First-principles data

r2SCAN + T-matrix and Boltzmann transport gives F at the O position (FO) in monoclinic ZrO₂ (O site with CN = 3, q = +1, defect conc. 1E20/cm3, excl. free-carrier scattering, direction-averaged) (remark: this method missed its lab check on dopants that give free carriers; the defect's scattering is probably a little low; the host's anharmonic force constants fit less well than usual) a phononic thermal conductivity kph at 200 K of 16.5 W/(m K), a phononic thermal conductivity kph at 400 K of 7.78 W/(m K) and a phononic thermal conductivity kph at 600 K of 5.36 W/(m K).
r2SCAN + T-matrix and Boltzmann transport predicts that Fe at the In position (FeIn) in cubic InP in F4̄3m, no. 216 (neutral charge state, spin moment 5 μB, defect density 1×10²⁰ cm⁻³) (remark: this method missed its lab check; leaves out scattering by the defect's spin or reorientation) has a phononic thermal conductivity kph at 200 K of 51.5 W/(m K), a phononic thermal conductivity kph at 400 K of 27.6 W/(m K) and a phononic thermal conductivity kph at 600 K of 17.9 W/(m K).
r2SCAN + T-matrix and Boltzmann transport predicts that Pd at the C position (PdC) in 4H-SiC (polytype 4H, site C_h, q = +2, N_def = 1E20 cm^-3, carrier scattering excluded, direction-averaged) (remark: this method missed its lab check on dopants that give free carriers; the defect's scattering is probably a little low) has a phononic thermal conductivity kph at 200 K of 206 W/(m K), a phononic thermal conductivity kph at 400 K of 125 W/(m K) and a phononic thermal conductivity kph at 600 K of 91.1 W/(m K).
HSE06 (partly with r2SCAN force constants) + T-matrix and Boltzmann transport predicts that Fe at the Al position (FeAl) in w-AlN (q = -1, S = 4/2, n_def = 1×10²⁰ cm⁻³, without phonon–carrier scattering, orientational average) (remark: the same calculation in r2SCAN missed its lab check on dopants that give free carriers; the defect's scattering is probably a little low; leaves out scattering by the defect's spin or reorientation) has a phononic thermal conductivity kph at 200 K of 199 W/(m K), a phononic thermal conductivity kph at 400 K of 112 W/(m K) and a phononic thermal conductivity kph at 600 K of 80.4 W/(m K).
r2SCAN + T-matrix and Boltzmann transport predicts that Al at the Ge position (AlGe) in argutite (GeO₂) (-1 charge state, 1 × 10²⁰ defects per cm³, excluding scattering by free carriers, isotropic average) (remark: this method missed its lab check on dopants that give free carriers; the defect's scattering is probably a little low) has a phononic thermal conductivity kph at 200 K of 85.4 W/(m K), a phononic thermal conductivity kph at 400 K of 35.1 W/(m K) and a phononic thermal conductivity kph at 600 K of 22.2 W/(m K).
PBEsol (partly with r2SCAN force constants) + T-matrix and Boltzmann transport gives a substitutional La impurity (LaC) in C in Fd3̄m, no. 227 (charge state +1, free-carrier scattering neglected, defect concentration 1 × 10²⁰ cm⁻³) (remark: the same calculation in r2SCAN missed its lab check on dopants that give free carriers; from a small supercell, whose images affect the defect strongly) a phononic thermal conductivity kph at 200 K of 514 W/(m K), a phononic thermal conductivity kph at 400 K of 348 W/(m K) and a phononic thermal conductivity kph at 600 K of 320 W/(m K).
r2SCAN + T-matrix and Boltzmann transport predicts that Sn at the In position (SnIn) in cubic InAs in F4̄3m, no. 216 (charge state +1, free-carrier scattering neglected, defect concentration 1 × 10²⁰ cm⁻³) (remark: this method missed its lab check on dopants that give free carriers; the defect's scattering is probably a little low; the host's gap nearly or wholly closes in this functional) has a phononic thermal conductivity kph at 200 K of 35.5 W/(m K), a phononic thermal conductivity kph at 400 K of 15.7 W/(m K) and a phononic thermal conductivity kph at 600 K of 9.53 W/(m K).
HSE06 (partly with r2SCAN force constants) + T-matrix and Boltzmann transport gives an interstitial H atom (Hᵢ) in wurtzite BeO (+1 charge state, 1 × 10²⁰ defects per cm³, excluding scattering by free carriers, isotropic average) (remark: the same calculation in r2SCAN missed its lab check on dopants that give free carriers; the defect's scattering is probably a little low; rough, as an atom is too loosely held to be harmonic) a phononic thermal conductivity kph at 200 K of 247 W/(m K), a phononic thermal conductivity kph at 400 K of 143 W/(m K) and a phononic thermal conductivity kph at 600 K of 102 W/(m K).
HSE06 (partly with r2SCAN force constants) + T-matrix and Boltzmann transport gives Si at the Ga position (SiGa) in wurtzite GaN in P6₃mc, no. 186 (+1 charge state, 1 × 10²⁰ defects per cm³, excluding scattering by free carriers, isotropic average) (remark: the same calculation in r2SCAN missed its lab check on dopants that give free carriers; the defect's scattering is probably a little low) a phononic thermal conductivity kph at 200 K of 268 W/(m K), a phononic thermal conductivity kph at 400 K of 121 W/(m K) and a phononic thermal conductivity kph at 600 K of 80.3 W/(m K).
PBEsol (partly with r2SCAN force constants) + T-matrix and Boltzmann transport predicts that Co at the Al position (CoAl) in sapphire (Al₂O₃) (q = -1, S = 3/2, n_def = 1×10²⁰ cm⁻³, without phonon–carrier scattering, orientational average) (remark: the same calculation in r2SCAN missed its lab check on dopants that give free carriers; the defect's scattering is probably a little low; leaves out scattering by the defect's spin or reorientation) has a phononic thermal conductivity kph at 200 K of 51.9 W/(m K), a phononic thermal conductivity kph at 400 K of 21.9 W/(m K) and a phononic thermal conductivity kph at 600 K of 14.5 W/(m K).
r2SCAN + T-matrix and Boltzmann transport gives Li at the Si position (LiSi) in beta-Si₃N₄ in P6₃/m, no. 176 (-3 charge state, 1 × 10²⁰ defects per cm³, excluding scattering by free carriers, isotropic average) (remark: this method missed its lab check on dopants that give free carriers; the defect's scattering is probably a little low; this method makes the pure crystal's conductivity far too high) a phononic thermal conductivity kph at 200 K of 158 W/(m K), a phononic thermal conductivity kph at 400 K of 81.1 W/(m K) and a phononic thermal conductivity kph at 600 K of 56.1 W/(m K).
HSE06 (partly with r2SCAN force constants) + T-matrix and Boltzmann transport predicts that Mg on Ga's site in β-Ga2O3 in C2/m (octahedral Ga site, charge -1, no free-carrier scattering, 1e20 defects/cm³, averaged over directions) (remark: the same calculation in r2SCAN missed its lab check on dopants that give free carriers; the defect's scattering is probably a little low) has a phononic thermal conductivity kph at 200 K of 25.7 W/(m K), a phononic thermal conductivity kph at 400 K of 11.3 W/(m K) and a phononic thermal conductivity kph at 600 K of 7.39 W/(m K).
PBEsol (partly with r2SCAN force constants) + T-matrix and Boltzmann transport predicts that an interstitial Cr atom (Crᵢ) in diamond cubic Si in Fd3̄m, no. 227 (q = +1, S = 5/2, without phonon–carrier scattering, n_def = 1×10²⁰ cm⁻³) (remark: the same calculation in r2SCAN missed its lab check on dopants that give free carriers; leaves out scattering by the defect's spin or reorientation) has a phononic thermal conductivity kph at 200 K of 114 W/(m K), a phononic thermal conductivity kph at 400 K of 57.2 W/(m K) and a phononic thermal conductivity kph at 600 K of 39.0 W/(m K).
r2SCAN + T-matrix and Boltzmann transport predicts that W at the B position (WB) in zinc-blende BP (charge state -1, free-carrier scattering neglected, defect concentration 1 × 10²⁰ cm⁻³) (remark: this method missed its lab check on dopants that give free carriers) has a phononic thermal conductivity kph at 200 K of 148 W/(m K), a phononic thermal conductivity kph at 400 K of 91.1 W/(m K) and a phononic thermal conductivity kph at 600 K of 70.3 W/(m K).
HSE06 (partly with r2SCAN force constants) + T-matrix and Boltzmann transport predicts that Ga on In's site in bixbyite In2O3 in Ia-3 (S6-symmetric In site, neutral, 1e20 defects/cm³) (remark: the same calculation in r2SCAN missed its lab check) has a phononic thermal conductivity kph at 200 K of 21.1 W/(m K), a phononic thermal conductivity kph at 400 K of 9.08 W/(m K) and a phononic thermal conductivity kph at 600 K of 6.10 W/(m K).
HSE06 (partly with r2SCAN force constants) + T-matrix and Boltzmann transport gives interstitial F in zinc-blende GeSi in F-43m (ordered model, charge -1, no free-carrier scattering, 1e20 defects/cm³) (remark: the same calculation in r2SCAN missed its lab check on dopants that give free carriers; the real, disordered material conducts heat much less well) a phononic thermal conductivity kph at 200 K of 131 W/(m K), a phononic thermal conductivity kph at 400 K of 70.7 W/(m K) and a phononic thermal conductivity kph at 600 K of 49.6 W/(m K).
HSE06 (partly with r2SCAN force constants) + T-matrix and Boltzmann transport predicts that Ti at the In position (TiIn) in ZnInGaO₄ in R3m, no. 160 (orientationally averaged, ordered configuration, 1×10²⁰ cm⁻³ defects in the +1 charge state, without scattering by free carriers) (remark: the same calculation in r2SCAN missed its lab check on dopants that give free carriers; the defect's scattering is probably a little low; the change in the bonds probably reaches beyond the atoms calculated; the real, disordered material conducts heat much less well) has a phononic thermal conductivity kph at 200 K of 37.3 W/(m K), a phononic thermal conductivity kph at 400 K of 16.2 W/(m K) and a phononic thermal conductivity kph at 600 K of 10.4 W/(m K).
r2SCAN + T-matrix and Boltzmann transport gives Be at the Al position (BeAl) in cubic AlSb (charge state -1, free-carrier scattering neglected, defect concentration 1 × 10²⁰ cm⁻³) (remark: this method missed its lab check on dopants that give free carriers; the defect's scattering is probably a little low) a phononic thermal conductivity kph at 200 K of 69.7 W/(m K), a phononic thermal conductivity kph at 400 K of 34.8 W/(m K) and a phononic thermal conductivity kph at 600 K of 22.2 W/(m K).
PBEsol (partly with r2SCAN force constants) + T-matrix and Boltzmann transport predicts that interstitial H in BN in F-43m (charge -1, no free-carrier scattering, 1e20 defects/cm³) (remark: the same calculation in r2SCAN missed its lab check on dopants that give free carriers; the defect's scattering is probably a little low) has a phononic thermal conductivity kph at 200 K of 842 W/(m K), a phononic thermal conductivity kph at 400 K of 349 W/(m K) and a phononic thermal conductivity kph at 600 K of 279 W/(m K).
PBEsol (partly with r2SCAN force constants) + T-matrix and Boltzmann transport gives B at the As position (BAs) in B3 AlAs (charge state -2, free-carrier scattering neglected, defect concentration 1 × 10²⁰ cm⁻³) (remark: the same calculation in r2SCAN missed its lab check on dopants that give free carriers; the defect's scattering is probably a little low) a phononic thermal conductivity kph at 200 K of 59.1 W/(m K), a phononic thermal conductivity kph at 400 K of 31.5 W/(m K) and a phononic thermal conductivity kph at 600 K of 21.2 W/(m K).
r2SCAN + T-matrix and Boltzmann transport gives an interstitial Al atom (Alᵢ) in zinc-blende GaAs in F4̄3m, no. 216 (charge state +3, free-carrier scattering neglected, defect concentration 1 × 10²⁰ cm⁻³) (remark: this method missed its lab check on dopants that give free carriers; the defect's scattering is probably a little low) a phononic thermal conductivity kph at 200 K of 37.4 W/(m K), a phononic thermal conductivity kph at 400 K of 20.5 W/(m K) and a phononic thermal conductivity kph at 600 K of 14.2 W/(m K).
PBEsol (partly with r2SCAN force constants) + T-matrix and Boltzmann transport predicts that F on O's site in rutile SnO2 in P42/mnm (charge +1, no free-carrier scattering, 1e20 defects/cm³, averaged over directions) (remark: the same calculation in r2SCAN missed its lab check on dopants that give free carriers; the defect's scattering is probably a little low) has a phononic thermal conductivity kph at 200 K of 56.5 W/(m K), a phononic thermal conductivity kph at 400 K of 25.4 W/(m K) and a phononic thermal conductivity kph at 600 K of 16.2 W/(m K).
PBEsol (partly with r2SCAN force constants) + T-matrix and Boltzmann transport gives Mg at the Zn position (MgZn) in wurtzite ZnO (charge state 0, defect concentration 1×10²⁰ cm⁻³, orientational average) (remark: the same calculation in r2SCAN missed its lab check) a phononic thermal conductivity kph at 200 K of 69.4 W/(m K), a phononic thermal conductivity kph at 400 K of 29.6 W/(m K) and a phononic thermal conductivity kph at 600 K of 17.8 W/(m K).
r2SCAN + T-matrix and Boltzmann transport gives Zn at the Ga position (ZnGa) in zinc-blende GaSb in F4̄3m, no. 216 (charge state -1, free-carrier scattering neglected, defect concentration 1 × 10²⁰ cm⁻³) (remark: this method missed its lab check on dopants that give free carriers; the defect's scattering is probably a little low) a phononic thermal conductivity kph at 200 K of 51.4 W/(m K), a phononic thermal conductivity kph at 400 K of 23.8 W/(m K) and a phononic thermal conductivity kph at 600 K of 14.7 W/(m K).